Task: estimate the r²SCAN + T-matrix and Boltzmann transport result for a substitutional B impurity at the Sn site in tetragonal rutile stannic oxide (orientationally averaged, 1×10²⁰ cm⁻³ defects in the -1 charge state, B displaced on relaxation into an interstitial–vacancy-like pair, without phonon–carrier scattering) (remark: this method missed its lab check on dopants that give free carriers; the defect's scattering is probably a little low).
Answer: lattice thermal conductivity at 300 K (with only the defect's force-constant change) 26.6 W/(m K)

Task: estimate the r²SCAN + T-matrix and Boltzmann transport result for a substitutional B impurity at the N site in w-aluminum nitride (defect charge +4, off-center B resembling an interstitial next to a vacancy, scattering by free carriers excluded, 1e20 defects per cm³) (remark: this method missed its lab check on dopants that give free carriers; the defect's scattering is probably a little low).
Answer: lattice thermal conductivity at 300 K (perpendicular to c) 114 W/(m K) and lattice thermal conductivity at 300 K (along c) 105 W/(m K)

Q: What does HSE06 (partly with r²SCAN force constants) + T-matrix and Boltzmann transport give for a substitutional Sb impurity at the Ga site in β-gallia (octahedrally coordinated Ga site, q = +2, defect density 1e20 cm⁻³, without phonon-carrier scattering, orientation-averaged) (remark: the same calculation in r2SCAN missed its lab check on dopants that give free carriers; the defect's scattering is probably a little low)?
A: The lattice thermal conductivity at 300 K (free paths limited by boundaries to 20 nm) is 5.22 W/(m K), the lattice thermal conductivity at 300 K (free paths limited by boundaries to 100 nm) is 8.24 W/(m K) and the lattice thermal conductivity at 300 K (free paths limited by boundaries to 1000 nm) is 12.3 W/(m K).

Q: What does HSE06 (partly with r²SCAN force constants) + T-matrix and Boltzmann transport give for a substitutional Si impurity at the P site in zinc blende aluminium phosphide (charge -1, defect conc. 1E20 cm-3, w/o free-carrier scattering) (remark: the same calculation in r2SCAN missed its lab check on dopants that give free carriers; the defect's scattering is probably a little low; the change in the bonds probably reaches beyond the atoms calculated)?
A: The lattice thermal conductivity at 300 K (free paths limited by boundaries to 20 nm) is 13.1 W/(m K), the lattice thermal conductivity at 300 K (free paths limited by boundaries to 100 nm) is 31.4 W/(m K) and the lattice thermal conductivity at 300 K (free paths limited by boundaries to 1000 nm) is 62.8 W/(m K).

Q: What does r²SCAN + T-matrix and Boltzmann transport give for a substitutional Mo impurity at the Al site in zinc blende aluminum arsenide (defect density 1e20 cm-3, +1 charge state, 2 unpaired spins, electron-phonon scattering not included) (remark: this method missed its lab check on dopants that give free carriers; the defect's scattering is probably a little low; leaves out scattering by the defect's spin or reorientation)?
A: The lattice thermal conductivity at 300 K (free paths limited by boundaries to 20 nm) is 7.28 W/(m K), the lattice thermal conductivity at 300 K (free paths limited by boundaries to 100 nm) is 15.5 W/(m K) and the lattice thermal conductivity at 300 K (free paths limited by boundaries to 1000 nm) is 27.6 W/(m K).

Q: What does r²SCAN + T-matrix and Boltzmann transport give for a substitutional Sr impurity at the Ga site in zinc blende gallium(III) arsenide (F4̄3m) (off-centre Sr configuration, q = -1, n_def = 1 × 10^20 cm^-3, phonon–electron scattering omitted) (remark: this method missed its lab check on dopants that give free carriers; rough, as an atom is too loosely held to be harmonic)?
A: The lattice thermal conductivity at 300 K (with only the defect's mass change) is 41.2 W/(m K).

Task: estimate the HSE06 (partly with r²SCAN force constants) + T-matrix and Boltzmann transport result for W on C's site in 4H-SiC (P63mc) (4H polytype, hexagonal (h) C site, neutral, W relaxed off the site, like an interstitial beside a vacancy, averaged over directions) (remark: the same calculation in r2SCAN missed its lab check; from a small supercell, whose images affect the defect strongly).
Answer: lattice thermal conductivity at 300 K (1e17 defects/cm³) 461 W/(m K), lattice thermal conductivity at 300 K (1e18 defects/cm³) 405 W/(m K), lattice thermal conductivity at 300 K (1e19 defects/cm³) 269 W/(m K) and lattice thermal conductivity at 300 K (1e20 defects/cm³) 105 W/(m K)

Task: estimate the HSE06 (partly with r²SCAN force constants) + T-matrix and Boltzmann transport result for a substitutional Cd impurity at the Mg site in rock salt magnesia (defect conc. 1E20/cm³, charge 0) (remark: the same calculation in r2SCAN missed its lab check).
Answer: lattice thermal conductivity at 300 K (with only the defect's mass change) 44.6 W/(m K) and lattice thermal conductivity at 300 K (with only the defect's force-constant change) 49.5 W/(m K)

Q: What does HSE06 (partly with r²SCAN force constants) + T-matrix and Boltzmann transport give for a substitutional Au atom in C (carbon) (Fd3̄m) (defect conc. 1E20/cm³, zero charge, 3 unpaired e⁻) (remark: the same calculation in r2SCAN missed its lab check; leaves out scattering by the defect's spin or reorientation; from a small supercell, whose images affect the defect strongly)?
A: The lattice thermal conductivity at 300 K (free paths limited by boundaries to 20 nm) is 64.4 W/(m K), the lattice thermal conductivity at 300 K (free paths limited by boundaries to 100 nm) is 179 W/(m K) and the lattice thermal conductivity at 300 K (free paths limited by boundaries to 1000 nm) is 346 W/(m K).

Q: What does HSE06 (partly with r²SCAN force constants) + T-matrix and Boltzmann transport give for Na on In's site in bixbyite In2O3 (Ia-3) (C2-symmetric In site, neutral, 1e20 defects/cm³) (remark: the same calculation in r2SCAN missed its lab check)?
A: The lattice thermal conductivity at 300 K (with only the defect's mass change) is 12.3 W/(m K) and the lattice thermal conductivity at 300 K (with only the defect's force-constant change) is 10.4 W/(m K).

Task: estimate the HSE06 (partly with r²SCAN force constants) + T-matrix and Boltzmann transport result for a substitutional Sn impurity at the Zn site in cubic zinc(II) selenide (charge +2, defect conc. 1E20 cm-3, w/o free-carrier scattering) (remark: the same calculation in r2SCAN missed its lab check on dopants that give free carriers; the defect's scattering is probably a little low; the change in the bonds probably reaches beyond the atoms calculated).
Answer: lattice thermal conductivity at 300 K (free paths limited by boundaries to 20 nm) 3.41 W/(m K), lattice thermal conductivity at 300 K (free paths limited by boundaries to 100 nm) 6.45 W/(m K) and lattice thermal conductivity at 300 K (free paths limited by boundaries to 1000 nm) 10.6 W/(m K)

Q: What does PBEsol (partly with r²SCAN force constants) + T-matrix and Boltzmann transport give for a N interstitial defect in alpha-aluminium oxide (charge state -3, free-carrier scattering neglected, directionally averaged) (remark: the same calculation in r2SCAN missed its lab check on dopants that give free carriers; the defect's scattering is probably a little low)?
A: The lattice thermal conductivity at 300 K (1e17 defects/cm³) is 36.4 W/(m K), the lattice thermal conductivity at 300 K (1e18 defects/cm³) is 36.3 W/(m K), the lattice thermal conductivity at 300 K (1e19 defects/cm³) is 34.8 W/(m K), the lattice thermal conductivity at 300 K (1e20 defects/cm³) is 26.9 W/(m K) and the lattice thermal conductivity at 300 K (1e21 defects/cm³) is 14.7 W/(m K).

Q: What does r²SCAN + T-matrix and Boltzmann transport give for a substitutional Ge impurity at the Ga site in zinc blende gallium(III) phosphide (F4̄3m) (charge +1, defect conc. 1E20 cm-3, w/o free-carrier scattering) (remark: this method missed its lab check on dopants that give free carriers)?
A: The lattice thermal conductivity at 300 K (with only the defect's mass change) is 103 W/(m K).

Task: estimate the PBEsol (partly with r²SCAN force constants) + T-matrix and Boltzmann transport result for a substitutional Se impurity at the N site in β-silicon nitride (P6₃/m) (+1 charged defects on the threefold-axis N site (2c), 1×10^20 per cm³, phonon scattering by free carriers not included, mean over crystal directions) (remark: the same calculation in r2SCAN missed its lab check on dopants that give free carriers; this method makes the pure crystal's conductivity far too high).
Answer: lattice thermal conductivity at 300 K (with only the defect's mass change) 91.6 W/(m K)

Task: estimate the HSE06 (partly with r²SCAN force constants) + T-matrix and Boltzmann transport result for a Si interstitial defect in c-boron phosphide (charge +2, defect conc. 1E20 cm-3, w/o free-carrier scattering) (remark: the same calculation in r2SCAN missed its lab check on dopants that give free carriers; from a small supercell, whose images affect the defect strongly; the force constants are rough).
Answer: lattice thermal conductivity at 300 K (free paths limited by boundaries to 20 nm) 26.1 W/(m K), lattice thermal conductivity at 300 K (free paths limited by boundaries to 100 nm) 56.0 W/(m K) and lattice thermal conductivity at 300 K (free paths limited by boundaries to 1000 nm) 105 W/(m K)

Task: estimate the PBEsol (partly with r²SCAN force constants) + T-matrix and Boltzmann transport result for a substitutional Ru impurity at the B site in c-boron arsenide (charge +1, defect conc. 1E20 cm-3, w/o free-carrier scattering) (remark: the same calculation in r2SCAN missed its lab check on dopants that give free carriers; from a small supercell, whose images affect the defect strongly).
Answer: lattice thermal conductivity at 300 K (free paths limited by boundaries to 20 nm) 18.4 W/(m K), lattice thermal conductivity at 300 K (free paths limited by boundaries to 100 nm) 48.6 W/(m K) and lattice thermal conductivity at 300 K (free paths limited by boundaries to 1000 nm) 91.8 W/(m K)

Q: What does r²SCAN + T-matrix and Boltzmann transport give for a substitutional Mn impurity at the Ga site in wurtzite gallium(III) nitride (isotropic average, defect density 1e20 cm-3, -1 charge state, 5 unpaired spins, electron-phonon scattering not included) (remark: this method missed its lab check on dopants that give free carriers; leaves out scattering by the defect's spin or reorientation)?
A: The lattice thermal conductivity at 300 K (with only the defect's mass change) is 220 W/(m K).

Q: What does r²SCAN + T-matrix and Boltzmann transport give for a substitutional N impurity at the O site in wurtzite beryllia (neutral defect, S = 1/2, directionally averaged) (remark: this method missed its lab check; leaves out scattering by the defect's spin or reorientation)?
A: The lattice thermal conductivity at 300 K (1e17 defects/cm³) is 353 W/(m K), the lattice thermal conductivity at 300 K (1e18 defects/cm³) is 350 W/(m K), the lattice thermal conductivity at 300 K (1e19 defects/cm³) is 323 W/(m K), the lattice thermal conductivity at 300 K (1e20 defects/cm³) is 206 W/(m K) and the lattice thermal conductivity at 300 K (1e21 defects/cm³) is 70.2 W/(m K).

Task: estimate the r²SCAN + T-matrix and Boltzmann transport result for a substitutional Er impurity at the Zn site in wurtzite zinc(II) oxide (charge state +1, free-carrier scattering neglected, directionally averaged) (remark: this method missed its lab check on dopants that give free carriers; the defect's scattering is probably a little low).
Answer: lattice thermal conductivity at 300 K (1e17 defects/cm³) 48.0 W/(m K), lattice thermal conductivity at 300 K (1e18 defects/cm³) 47.1 W/(m K), lattice thermal conductivity at 300 K (1e19 defects/cm³) 41.7 W/(m K), lattice thermal conductivity at 300 K (1e20 defects/cm³) 26.5 W/(m K) and lattice thermal conductivity at 300 K (1e21 defects/cm³) 10.1 W/(m K)

Q: What does HSE06 (partly with r²SCAN force constants) + T-matrix and Boltzmann transport give for Cu on Si's site in diamond cubic Si (Fd-3m) (charge -1, no free-carrier scattering) (remark: the same calculation in r2SCAN missed its lab check on dopants that give free carriers; rough, as its electronic state depends on the k-points; the force constants are rough)?
A: The lattice thermal conductivity at 300 K (1e17 defects/cm³) is 172 W/(m K), the lattice thermal conductivity at 300 K (1e18 defects/cm³) is 160 W/(m K), the lattice thermal conductivity at 300 K (1e19 defects/cm³) is 118 W/(m K) and the lattice thermal conductivity at 300 K (1e20 defects/cm³) is 52.8 W/(m K).

Q: What does HSE06 (partly with r²SCAN force constants) + T-matrix and Boltzmann transport give for a substitutional Ge impurity at the In site in ZnInGaO₄ (indium gallium zinc oxide) (R3m) (ordered host, defect charge +1, defect density 1E20/cm³, carrier scattering of phonons omitted, direction-averaged) (remark: the same calculation in r2SCAN missed its lab check on dopants that give free carriers; the defect's scattering is probably a little low; the real, disordered material conducts heat much less well)?
A: The lattice thermal conductivity at 300 K (free paths limited by boundaries to 20 nm) is 5.46 W/(m K), the lattice thermal conductivity at 300 K (free paths limited by boundaries to 100 nm) is 9.73 W/(m K) and the lattice thermal conductivity at 300 K (free paths limited by boundaries to 1000 nm) is 16.6 W/(m K).

Q: What does r²SCAN + T-matrix and Boltzmann transport give for a substitutional Si impurity at the Sb site in gallium antimonide-I (charge -1, defect conc. 1E20 cm-3, w/o free-carrier scattering) (remark: this method missed its lab check on dopants that give free carriers)?
A: The lattice thermal conductivity at 300 K (with only the defect's mass change) is 27.9 W/(m K).

Q: What does r²SCAN + T-matrix and Boltzmann transport give for I on P's site in zinc-blende InP (F-43m) (charge +2, no free-carrier scattering, 1e20 defects/cm³) (remark: this method missed its lab check on dopants that give free carriers)?
A: The lattice thermal conductivity at 300 K (with only the defect's mass change) is 32.3 W/(m K).

Task: estimate the HSE06 (partly with r²SCAN force constants) + T-matrix and Boltzmann transport result for a substitutional Pb atom in germanium-I (zero net charge) (remark: the same calculation in r2SCAN missed its lab check).
Answer: lattice thermal conductivity at 300 K (1e17 defects/cm³) 66.3 W/(m K), lattice thermal conductivity at 300 K (1e18 defects/cm³) 65.1 W/(m K), lattice thermal conductivity at 300 K (1e19 defects/cm³) 58.2 W/(m K), lattice thermal conductivity at 300 K (1e20 defects/cm³) 39.1 W/(m K) and lattice thermal conductivity at 300 K (1e21 defects/cm³) 16.4 W/(m K)

Task: estimate the r²SCAN + T-matrix and Boltzmann transport result for a vacancy on the O sublattice of monoclinic zirconium oxide (4-fold coordinated O site, defect charge +2, isotropic average, scattering by free carriers not included) (remark: this method missed its lab check on dopants that give free carriers; the defect's scattering is probably a little low; the host's anharmonic force constants fit less well than usual; a lower structure may have been missed; this charge state may not be the stable one).
Answer: lattice thermal conductivity at 300 K (1e17 defects/cm³) 10.8 W/(m K), lattice thermal conductivity at 300 K (1e18 defects/cm³) 10.7 W/(m K), lattice thermal conductivity at 300 K (1e19 defects/cm³) 10.5 W/(m K), lattice thermal conductivity at 300 K (1e20 defects/cm³) 8.99 W/(m K) and lattice thermal conductivity at 300 K (1e21 defects/cm³) 5.17 W/(m K)